Simulation summary

Ge dangling bond with mixed back-bonding (two Si, one Ge) near SiO<sub>2</sub>-covered relaxed Si<sub>0.75</sub>Ge<sub>0.25</sub>(001), 0.9 Å into the Si0.75Ge0.25 from interface 1, total charge +1, reaction: Ge-H → bare Ge + H in a nearby bond
functional: HISS + transition-state theory with a kT/h prefactor
remark: one path at one site in one model; the products have a lower arrangement; the same calculation in HSE06 missed its lab check
log10 of the zero-point-corrected reverse rate per second (at 125 °C): 8.3
log10 of the zero-point-corrected reverse rate per second (at 400 °C): 10.4